At the HSE06 hybrid DFT level, Ba3 Mg1 N6 Re2 (P-3m1) shows a calculated direct band gap of 2.12 eV, a calculated fundamental gap including spin–orbit effects of 2.02 eV and a calculated direct band gap with SOC of 2.06 eV.
According to HSE06 hybrid DFT, LiCoPtS4 (Imma) has a calculated direct band gap of 2.14 eV, a calculated fundamental gap including spin–orbit effects of 1.63 eV and a calculated direct band gap with SOC of 2.16 eV.
According to HSE06 hybrid DFT, C5H5CdIN6O (P2_1/c) has a calculated direct band gap of 3.38 eV, a calculated fundamental gap including spin–orbit effects of 3.16 eV and a calculated direct band gap with SOC of 3.16 eV.
At the r2SCAN meta-GGA level, cesium hydroxide (Pnma) shows a calculated direct band gap of 4.53 eV.